First-principles data

At the r2SCAN level, Sr$_{2}$AgTcO$_{6}$ [P2$_{1}$/c, no. 14] shows a nearest-neighbour Tc–O distance of 1.88 Å, a nearest-neighbour Ag–O distance of 2.26 Å and a nearest-neighbour Sr–O distance of 2.46 Å.
At the r2SCAN level, Pd$_{4}$As$_{3}$Se$_{5}$ [R3, no. 146] shows a closest Se–Se contact distance of 2.40 Å, a nearest-neighbour As–Se distance of 2.42 Å and a nearest-neighbour Pd–As distance of 2.52 Å.
At the r2SCAN level, Pb$_{3}$(SeO$_{3}$)$_{2}$Cl$_{2}$ [C2/c, no. 15] shows a nearest-neighbour Se–O distance of 1.68 Å, a nearest-neighbour Pb–O distance of 2.47 Å and a nearest-neighbour Pb–Cl distance of 2.96 Å.
At the r²SCAN+rVV10 level, AuAlTe$_{2}$ [P1, no. 1] shows a nearest-neighbour Au–Al distance of 2.52 Å and a nearest-neighbour Al–Te distance of 2.59 Å.
According to r²SCAN+rVV10, La$_{5}$P$_{4}$O [I4, no. 79] has a nearest-neighbour La–O distance of 2.32 Å and a nearest-neighbour La–P distance of 2.94 Å.
According to r²SCAN+rVV10, Sb2O3 [C2/m] has a nearest-neighbour Sb–O distance of 1.95 Å.
At the r2SCAN level, Ca3Ni2Si7 [Cmmm] shows a nearest-neighbour Ni–Si distance of 2.25 Å and a nearest-neighbour Ca–Si distance of 2.86 Å.
At the r2SCAN level, Ba$_{2}$Ta$_{2}$O$_{7}$ [Imma, no. 74] shows a nearest-neighbour Ta–O distance of 1.93 Å and a nearest-neighbour Ba–O distance of 2.51 Å.
According to r²SCAN+rVV10, C14H14ClN3O [P-1] has a nearest-neighbour H–Cl distance of 2.05 Å.
At the r2SCAN level, Rb$_{2}$TcO$_{4}$ [Pnma, no. 62] shows a nearest-neighbour Tc–O distance of 1.76 Å and a nearest-neighbour Rb–O distance of 2.76 Å.
According to r²SCAN+rVV10, Cs$_{2}$KLuSb$_{2}$ [Ibam, no. 72] has a nearest-neighbour Lu–Sb distance of 2.99 Å, a nearest-neighbour K–Sb distance of 3.48 Å and a nearest-neighbour Cs–Sb distance of 3.86 Å.
According to r²SCAN+rVV10, (C$_{6}$H$_{8}$N$_{4}$)I$_{2}$ [C2/m, no. 12] has a nearest-neighbour H–N distance of 1.03 Å, a nearest-neighbour C–H distance of 1.08 Å, a closest C–C contact distance of 1.40 Å and a nearest-neighbour H–I distance of 2.74 Å.
At the r2SCAN level, LaZn$_{11}$ [I4$_{1}$/amd, no. 141] shows a closest Zn–Zn contact distance of 2.57 Å and a nearest-neighbour La–Zn distance of 3.27 Å.
At the r2SCAN level, Hf$_{2}$CTe [P6$_{3}$/mmc, no. 194] shows a nearest-neighbour Hf–C distance of 2.33 Å and a nearest-neighbour Hf–Te distance of 2.94 Å.
At the r2SCAN level, Ca2PdGa2 [C2/m] shows a closest Ga–Ga contact distance of 2.54 Å, a nearest-neighbour Pd–Ga distance of 2.56 Å, a nearest-neighbour Ca–Pd distance of 3.07 Å and a nearest-neighbour Ca–Ga distance of 3.09 Å.
At the r2SCAN level, Li2Y2NpS6 [C2/m] shows a nearest-neighbour Np–S distance of 2.67 Å, a nearest-neighbour Y–S distance of 2.71 Å and a nearest-neighbour Li–S distance of 2.72 Å.
According to r²SCAN+U, MgCr$_{7}$(SO$_{4}$)$_{12}$ [P1, no. 1] has a nearest-neighbour S–O distance of 1.44 Å, a nearest-neighbour Cr–O distance of 1.92 Å and a nearest-neighbour Mg–O distance of 2.03 Å.
At the r²SCAN+U level, Sc2CrSbO8 [Cmmm] shows a nearest-neighbour Cr–O distance of 1.78 Å, a nearest-neighbour Sb–O distance of 1.94 Å and a nearest-neighbour Sc–O distance of 2.03 Å.
At the r2SCAN level, half-Heusler ZrPtPb shows a nearest-neighbour Pt–Pb distance of 2.80 Å and a nearest-neighbour Zr–Pt distance of 2.80 Å.
At the r2SCAN level, Sc$_{3}$SnN [Pm$\bar{3}$m, no. 221] shows a nearest-neighbour Sc–N distance of 2.22 Å and a nearest-neighbour Sc–Sn distance of 3.14 Å.
At the r²SCAN+rVV10 level, K5SiP3 [Pnma] shows a nearest-neighbour Si–P distance of 2.18 Å and a nearest-neighbour K–P distance of 3.24 Å.
At the r2SCAN level, TiCo$_{4}$Pt [F$\bar{4}$3m, no. 216] shows a closest Co–Co contact distance of 2.35 Å, a nearest-neighbour Co–Pt distance of 2.76 Å and a nearest-neighbour Ti–Co distance of 2.76 Å.
At the r2SCAN level, U2Co3BeSi4 [P-4m2] shows a nearest-neighbour Co–Si distance of 2.27 Å, a nearest-neighbour Be–Si distance of 2.31 Å and a nearest-neighbour U–Si distance of 2.98 Å.
At the r2SCAN level, ScAs3O9 [Cc] shows a nearest-neighbour As–O distance of 1.63 Å and a nearest-neighbour Sc–O distance of 2.08 Å.